Computed values

GW (G0W0@PBE) run on MgO (space group Fm-3m) finished: theoretical band gap = 7.31 eV [experimental value: band gap 8.0 eV (probably optical gap)]
HSE06 run on SrPbZr2O6 (space group Pmm2) finished: theoretical band gap = 4.69 eV
PBEsol run on Y2ScGaAlN5 (space group Cm), -0.75% uniaxial strain along [100] finished: theoretical band gap = 0.84 eV
LDA run on EuGe2 (space group P6/mmm), +3% biaxial strain in (0001), no Poisson relaxation finished: theoretical band gap = 0.00 eV
HSE06@PBE run on SnSi5C6 (space group P3m1), -3% uniaxial strain parallel to [1-100] finished: theoretical band gap = 1.04 eV
PBEsol run on Ge5Si11 (space group Pm), biaxial ε_∥ = -1%, (001) plane finished: theoretical band gap = 0.26 eV
LDA run on Pb2SSe, 2D form (remark: doubtful) finished: theoretical band gap = 1.27 eV
GW (G0W0@PBE) run on Mg2PBr (space group R3m) finished: theoretical band gap = 1.36 eV